| compound | symmetry | system | theory | remark | result |
|---|---|---|---|---|---|
| Pd6PbSb | Cm | - | TM | doubtful: it includes the strain energy of another functional's geometry | total-energy difference E − E(ordered P4/mmm) -0.509 meV atom⁻¹ |
| CrTi2NbN4 | C2/m | - | r²SCAN | - | net magnetization 0.26 μB per atom |
| ordered Cd₀.₃₇₅Zn₀.₆₂₅Te | R3m | at 3 GPa | r²SCAN | - | atomic volume 29.2 Å³/atom |
| C₁₂H₁₆Cl₂AuN₄O₈ | P1̄ | - | rVV10 | without LO-TO splitting | highest Γ-point phonon frequency 3349 1/cm |
| YNiPb | P6₃/mmc | - | r²SCAN | - | formation enthalpy -0.47 eV atom⁻¹ |
| NaBaTeF | P4/nmm | - | PET-MAD-S 1.6+D3(BJ) (machine-learned potential) | - | formation enthalpy -2.59 eV atom⁻¹ |
| TaNbO₅ | Pm | - | LDA | doubtful | average electron effective mass 0.52 m₀ |
| YLuAl₂O₆ | P3̄m1 | +2% uniaxial strain along [1-100] | PBEsol | - | atomic volume 11.6 Å³/atom |
| VMn₂Si | P4/mmm | +3% biaxial strain in the (001) plane, other dimensions held | PBEsol | - | nearest-neighbor distance averaged over all atoms 2.476 angstrom; smallest first-neighbour distance of manganese 2.476 angstrom; longest Mn bond length in the first coordination shell 2.476 angstrom |
| ZrSnPt₂Se₈ | P1 | - | LDA | doubtful: it includes the strain energy of another functional's geometry | formation enthalpy -0.59 eV atom⁻¹ |
| W₃Pt | Pm3̄n | - | PBEsol | - | atomic volume 15.5 Å³/atom |
| PbSnBi₂ | I4̄2d | - | r²SCAN | - | calculated density 7.069 g/cc; nearest-neighbor distance averaged over all atoms 3.010 angstrom; a-axis length 7.250 angstrom; c 13.30 angstrom; mean Pb-site bond distance (CN = 4) 3.154 angstrom |